Calculated properties

CsRbHOCl [Cm] / DFT (r2SCAN) / lattice parameter along the a axis: 13.41 angstrom / cell parameter along the b axis: 4.363 angstrom / lattice parameter c: 4.588 angstrom / D_calc: 3.352 g/cm^3 / avg. NN distance r_NN: 2.167 angstrom / angle β between the conventional lattice vectors a and c: 91.20 deg